Calculated properties

Compound, Space group, System, Theory, Remark, Result
Ga₃As₂Se, P3̄m1, -, MS-B86bl, -, average volume per atom 19.4 Å³ per atom
Ni₂FeTaO₆, R3, -, AM05, doubtful, CBM effective mass 3.27 m_e
Zr2MoGe2, P4/mbm, "+3% biaxial strain in the (100) plane, other dimensions held", vdW-DF3-opt1, "doubtful: the k-mesh, or the interpolation on it, may be too coarse", density of states within about 0.2 eV of the Fermi energy 0.353 states/eV per atom
ScInAlN3, P3m1, -, DFT-PBEsol, -, theoretical band gap E_g 0.99 eV